Computed values

With the RPA on the volume (on PBEsol's orbitals), we obtain for Fr4Sn2S5 in Cm a V$_{0}$ (RPA) of 39.44 Å³ per atom.